{"compound": "interstitial H in amorphous In-Ga-Zn oxide (In:Ga:Zn = 1:3:2)", "system": "charge -1, as a hydroxyl whose O is bonded to Zn at 2.05 Å, Zn at 2.15 Å, In at 2.30 Å, with the next O 1.96 Å from H", "method": "r²SCAN", "remark": "a learned potential made the glass; this method's wavenumbers just missed their lab check", "harmonic O-H stretch wavenumber [cm-1]": 3633, "O-H bond length [Å]": 0.970, "Bader charge of H [e]": 0.60}
{"compound": "H interstitial in an amorphous In-Ga mixed oxide (In:Ga = 1:1 by moles of metal)", "system": "+1 charge state, Ga–OH–In hydroxyl, d(Ga–O) = 1.93 Å, d(In–O) = 2.12 Å, d(H···O) = 1.77 Å to the next O", "method": "r²SCAN", "remark": "a learned potential made the glass; this method's wavenumbers just missed their lab check", "harmonic O-H stretch wavenumber [cm-1]": 3194, "O-H bond length [Å]": 0.993, "Bader charge of H [e]": 0.62}
{"compound": "H interstitial in an amorphous In-Zn mixed oxide (In:Zn = 1:1 by moles of metal)", "system": "charge +1, hydroxyl O bonded to Zn at 2.06 and 2.14 Å and In at 2.18 Å, next O at 1.94 Å from H", "method": "r²SCAN", "remark": "a learned potential made the glass; this method's wavenumbers just missed their lab check", "harmonic O-H stretch wavenumber [cm-1]": 3542, "O-H bond length [Å]": 0.972, "Bader charge of H [e]": 0.58}
{"compound": "interstitial hydrogen in amorphous indium tin zinc oxide (In:Sn:Zn = 3:1:2)", "system": "+1 charge state, Sn–OH–In hydroxyl, d(Sn–O) = 2.06 Å, d(In–O) = 2.20 Å, d(H···O) = 1.6 Å to the next O", "method": "r²SCAN", "remark": "a learned potential made the glass; this method's wavenumbers just missed their lab check", "harmonic O-H stretch wavenumber [cm-1]": 2808, "O-H bond length [Å]": 1.010, "Bader charge of H [e]": 0.63}